Computed values

At the SevenNet-l3i5 (machine-learned potential) level, Ag2ZnPbTe4 [I-4] shows an arithmetic mean of the Voigt and Reuss shear moduli of 8.30 GPa, an aggregate Young's modulus Y (VRH) of 22.85 GPa, an elastic modulus C11 of 38.76 GPa, an elastic modulus C12 of 28.85 GPa, an elastic modulus C13 of 26.94 GPa and an elastic modulus C33 of 36.23 GPa.

According to SevenNet-0 (machine-learned potential), yttrium titanium indium nitride (Y2TiInN) [P4/mmm] has an arithmetic mean of the Voigt and Reuss shear moduli of 41.62 GPa, an aggregate Young's modulus Y (VRH) of 109.7 GPa, an elastic modulus C11 of 167.7 GPa, an elastic modulus C12 of 42.95 GPa, an elastic modulus C13 of 73.78 GPa and an elastic modulus C33 of 202.1 GPa.